First-principles data

crystal, space group, system, theory, remark, result
SnBr2I2, "C2/c, No. 15", at p = 4.5 GPa, SevenNet-0+D3(BJ) (machine-learned potential), -, atomic volume 31.8 Å³/atom
Al2BAs3, "I-4m2, No. 119", "(001) biaxial strain, ε = +1.5%", SCAN+rVV10, -, strain energy per atom 4.115 meV atom⁻¹; average in-plane stress (tensile positive) 2.224 GPa
TiCu4TeS3, "Cm, No. 8", -, r2SCAN, -, electron effective mass m* 0.68 m_0
HfSe2, Pnma, -, HISS, without LO-TO splitting, ω_max(Γ) 229 1/cm
Zr2N2O, I4/mmm, -, rSCAN, doubtful, electron effective mass m* 0.37 m_0
Al2Co3Nb, "P4/mmm, No. 123", at p = 10 GPa, r2SCAN, -, cell parameter a 2.742 Å; c 9.263 Å; mass density 7.718 g/cm³; average nearest-neighbour interatomic distance 2.438 Å; d_min(Nb–first shell) 2.642 Å; maximum first-shell Nb–neighbour separation r_max 2.742 Å
IrCoNbSi2, "I-4m2, No. 119", -, HSE06, -, shear modulus (VRH average) 108.7 GPa; VRH-averaged elastic modulus E 282.9 GPa; elastic constant C11 376.1 GPa; elastic constant C12 163.8 GPa; elastic constant C13 157.1 GPa; elastic constant C33 428.8 GPa
AlPtRh2, "P4/mmm, No. 123", -, r2SCAN, -, E_f -0.58 eV per atom
PtSr2H4, "I4/mmm, No. 139", -, mBEEF, -, E_f -0.65 eV per atom
Zn3HgSe2Te2, "Pm, No. 6", -, PET-OMat-S (machine-learned potential), -, shear modulus (VRH average) 19.70 GPa; VRH-averaged elastic modulus E 51.54 GPa; Poisson's ratio from the Hill-averaged bulk and shear moduli 0.308; longitudinal sound speed in the polycrystalline material 3.456 km/s; S-wave velocity of the polycrystalline material 1.821 km/s; θD from elastic constants 198.9 K
Ti3SiC, "Pm-3m, No. 221", -, PET-OMat-S (machine-learned potential), -, lowest Γ-point phonon frequency excluding acoustic modes (imaginary reported as negative) 129.1 1/cm
Zn2Ge2P2SbAs, "P1, No. 1", -, HSE06, -, cell parameter a 5.690 Å; lattice parameter b 5.713 Å; c 6.845 Å; mass density 4.890 g/cm³; average nearest-neighbour interatomic distance 2.399 Å; d_min(Zn–first shell) 2.372 Å